{"formula": "first transition state in the aqueous cleavage of the Si-Si bond of SiHF-Si on an edge of a ten-atom cage cut from silicon and capped with H, as on a (100) face (a cluster model of silicon) by water (helped by NH3)", "case": "3 further explicit waters, etchant at 1 mol/L, associative path; at this point: Si-O forms and H transfer", "xc": "ωB97M-V/SMD//B3LYP-D4", "Si-Si Wiberg bond order (bond to the leaving group)": 0.94, "intrinsic atomic orbital charge on the central Si [e]": 0.78, "intrinsic atomic orbital charge on the leaving Si [e]": 0.01, "Si-O Wiberg bond order (forming bond)": 0.38}
{"formula": "second intermediate in the aqueous cleavage of the Si-Si bond of SiH2(NH2)-SiH3 (a cluster model of silicon-rich nitride) by HF2⁻", "case": "3 further explicit waters, etchant at 1 mol/L, associative path; at this point: adduct", "xc": "ωB97M-V/SMD//B3LYP-D4", "Si-Si Wiberg bond order (bond to the leaving group)": 0.85, "intrinsic atomic orbital charge on the central Si [e]": 1.02, "intrinsic atomic orbital charge on the leaving Si [e]": 0.20}
{"formula": "first transition state in the aqueous oxidation of the Si-Si bond of SiH(OH)2-SiH3 (a cluster model of silicon) by H2O2 with NH3", "case": "3 further explicit waters, etchant at 1 mol/L, its parts already together, multistep oxidation; at this point: Si-O forms", "xc": "ωB97M-V/SMD//B3LYP-D4", "Si-Si Wiberg bond order (bond to the leaving group)": 0.91, "intrinsic atomic orbital charge on the central Si [e]": 1.24, "intrinsic atomic orbital charge on the leaving Si [e]": 0.29, "Si-O Wiberg bond order (forming bond)": 0.18}
{"formula": "intermediate in the aqueous oxidation of the Si-Si bond of Si(OH)F-Si on an edge of a ten-atom cage cut from silicon and capped with H, as on a (100) face (a cluster model of silicon) by H2O2 with NH3", "case": "3 further explicit waters, etchant at 1 mol/L, its parts already together, multistep oxidation; at this point: adduct", "xc": "ωB97M-V/SMD//B3LYP-D4", "Si-Si Wiberg bond order (bond to the leaving group)": 0.86, "intrinsic atomic orbital charge on the central Si [e]": 1.16, "intrinsic atomic orbital charge on the leaving Si [e]": -0.04}
{"formula": "first intermediate in the aqueous cleavage of the Si-Si bond of SiHF-Si on an edge of a ten-atom cage cut from silicon and capped with H, as on a (100) face (a cluster model of silicon) by OH⁻ with N(CH3)4⁺", "case": "3 further explicit waters, etchant at 1 mol/L, its parts already together, associative path; at this point: adduct", "xc": "ωB97M-V/SMD//B3LYP-D4", "Si-Si Wiberg bond order (bond to the leaving group)": 0.93, "intrinsic atomic orbital charge on the central Si [e]": 0.79, "intrinsic atomic orbital charge on the leaving Si [e]": 0.00, "Si-O Wiberg bond order (new bond)": 0.53}
{"formula": "second transition state in the aqueous oxidation of the Si-Si bond of SiF3-Si(SiH3)2GeH3 (a cluster model of SiGe) by HO2⁻", "case": "3 further explicit waters, etchant at 1 mol/L, multistep oxidation; at this point: Si-O forms, Si-Si breaks, O-O breaks and H transfer", "xc": "ωB97M-V/SMD//B3LYP-D4", "Si-Si Wiberg bond order (bond to the leaving group)": 0.56, "intrinsic atomic orbital charge on the central Si [e]": 1.83, "intrinsic atomic orbital charge on the leaving Si [e]": -0.18}
{"formula": "first intermediate in the aqueous cleavage of the Si-Si bond of SiF-Si at a corner of a ten-atom cage cut from silicon and capped with H, as on a (111) face (a cluster model of silicon) by F⁻ with NH4⁺", "case": "3 further explicit waters, etchant at 1 mol/L, its parts already together, associative path; at this point: adduct", "xc": "ωB97M-V/SMD//B3LYP-D4", "Si-Si Wiberg bond order (bond to the leaving group)": 0.93, "intrinsic atomic orbital charge on the central Si [e]": 0.82, "intrinsic atomic orbital charge on the leaving Si [e]": 0.16}